Simulation summary

Within HSE06, Ni(Pb) in tetragonal perovskite TiPbO3 (remark: this method missed its lab check on levels) is found to have a zero phonon line (hole capture at charge -1) of 2.31 eV, a relaxation energy (hole capture at charge -1) of 1.30 eV, a mean phonon energy (hole capture at charge -1) of 64 meV, a lower bound on the Huang Rhys factor (hole capture at charge -1) of 20.2, a classical barrier to nonradiative capture (hole capture at charge -1) of 0.20 eV and an emission peak if radiative (hole capture at charge -1) of 1.01 eV.

Within HSE06, wurtzite GaN doped with Sc (50% of all cation sites), with the dopants restricted to alternating c-planes (σ = 0, Ga24Sc24N48 supercell, monodomain) (remark: not checked against measurements) is found to have an elastic constant C11 of 274 GPa, an elastic constant C12 of 122 GPa, an elastic constant C13 of 120 GPa, an elastic constant C33 of 212 GPa and an elastic constant C44 of 62 GPa.

InNi2Y2 [Cmmm] (DFT-r2SCAN optimised structure, c_0 < a_0 < b_0) was studied in r2SCAN+SOC, where its mean Fermi velocity equals 5.50 ×10⁵ m/s.

Within RPBE on r2SCAN geometries, substitutional Ta on the W site in amorphous W2N (site-averaged) (remark: not checked against measurements; a learned potential made the glass) is found to have a substitution energy (against bulk Ta and bulk W) of -0.59 eV.

alpha2-AlTi3 was studied in rev-vdW-DF2, where its highest phonon frequency, without LO-TO splitting equals 316 cm-1, its zero-point energy equals 0.041 eV/atom and its vibrational entropy at 298 K per mole of formula units equals 102.8 J/(mol K).

The etch step (*Si)Ge(OH)3 + H2O(g) → *SiH + Ge(OH)4(g) (H2O breaking the last Ge-Si back bond; once the site has reacted with 2 H2O) on hydrogen-passivated Si0.5Ge0.5(100)-2×1 surface with a single H bonded to every dimer atom (four-coordinate Ge site, Ge-O = 1.78/1.79/1.80 Å and Ge-Si = 2.39 Å in the initial state, 2.39 Å bond dissociates, 1.22 nm² periodic cell) was studied in r2SCAN+rVV10 (remark: may include the relief of strain in an etched pit; one random arrangement of the alloy), where its zero-point correction to the reaction energy (from the separated reactants to the separated products) equals -0.02 eV.

Within r2SCAN ΔSCF, Ru(i) in baddeleyite-type HfO2 (charge 0, atom: Hf with 7 O at 2.13 to 2.26 Å and 1 Ru at 2.46 Å, 2.5 Å from the defect) (remark: such values missed their lab check, which had only other elements; the frozen core may make Hf's shifts 10 to 20% too large) is found to have an initial-state part of the Hf 4f shift (relative to the perfect crystal) of -0.28 eV.

Within RPBE//rev-vdW-DF2, the splitting of surface-bound CH3C(CH2)(CH3)N into surface-bound CH3C(CH2)CH3 and one nitrogen adatom on the (001) face of beta-Mo2N terminated by molybdenum and nitrogen (remark: not checked against measurements) is found to have a reaction energy (each species adsorbed separately) of -0.25 eV.

Within r2SCAN+rVV10, F-adsorbed NiSi(010) (14.2 atoms/nm² on the bare surface, Pnma setting with b shortest) (cell area 1.13 nm²) (remark: a rebuilt layer, which a real surface needn't reach; the starting surface has a lower form) is found to have a number of broken back bonds in the cell of 16.

Within HSE06 on r2SCAN geometries, a Zn atom (bonded to 4 O; to 3 O without the defect; 3.30 Å from the defect) at an O vacancy (charge +2; the missing O was bonded to 2 Ga and 1 Zn; nearest metals Ga at 1.7 Å, Zn at 1.9 Å, Ga at 1.9 Å, Zn at 3.3 Å and In at 3.3 Å) in amorphous In-Ga-Zn oxide (In:Ga:Zn = 1:1:2) (remark: such values missed their lab check; a learned potential made the glass; the structure isn't a minimum in HSE06; includes a lasting rearrangement of the glass) is found to have a quadrupole coupling C_Q of ⁶⁷Zn of 11.5 MHz.

Within CCSD(T)//ωB97X-D3(BJ), the abstraction MoBr4(g) + H(g) → MoBr3(g) + HBr(g) (remark: the same calculation in ωB97M-V missed its lab check on activation energies; its basis overbinds saddles with such heavy atoms, so the barrier is probably too low) is found to have an activation enthalpy at 298 K (from separated reactants, quartet path) of 12.9 kJ/mol.

Within HSE06 on r2SCAN geometries, InGaZnO4 (R3m) with Nb on 25% of the In sites (3.1×10²¹ cm⁻³) (crystal with Ga and Zn in separate layers, periodic array of neutral dopants, at the undoped r2SCAN lattice, site symmetry 3m, no spin-orbit coupling) (remark: not checked against measurements) is found to have a theoretical band gap of the undoped host of 2.996 eV.

The Ga(Zn)–V(In) center in ZnGaInO4 [P2/m] (Ga and Zn ordered in rows, charge -1, spin 1/2, on the In site with 6 O at a mean 2.19 Å, about Cs symmetry, nucleus: In with 6 O at 2.15 to 2.21 Å, 3.83 Å from the atom with the most spin) was studied in PBEsol on HSE06 geometries (remark: the isotropic part lacks core polarization), where its isotropic ¹¹⁵In hyperfine coupling a equals -0.91 MHz and its axial ¹¹⁵In hyperfine coupling b (A∥ = a + 2b) equals 0.29 MHz.

A C atom (in C10H9Ru; bonded to H, 2 C and Ru; one of 7 alike) of the adsorbed product of the step RuCp2 → C10H9Ru* + H* (RuCp2 dissociates at a C-H bond of a ring) on bare Ru(0001) slab (adsorption density 0.99 nm⁻²) was studied in r2SCAN on r2SCAN+rVV10 geometries (remark: the product may have lower forms), where its Bader charge of C (ground state) equals -0.09 e and its range of the initial-state C 1s shifts over the like atoms (highest less lowest) equals 0.24 eV.

A Si dangling bond (backed by two Si and one Ge, a model of the Pb1 centre) near the interface of SiO2/Si0.75Ge0.25(001) interface with the Si0.75Ge0.25 strained to Si (1.0 Å into the Si0.75Ge0.25 from interface 1, total charge +1, reaction: Si-H → bare Si + H in a nearby bond) was studied in r2SCAN (remark: one path at one site in one model; the same calculation in HSE06 missed its lab check), where its reverse barrier equals 0.57 eV.

Within r2SCAN, the bcc W(110)/F/bcc W(110) junction with 3.5 F atoms per nm² (stack order bottom → top, close-packed rows ∥) (remark: this method missed its lab check; an idealized interface; the parted faces rebuild) is found to have a work of separation (at the weakest cut) of 4.67 J/m².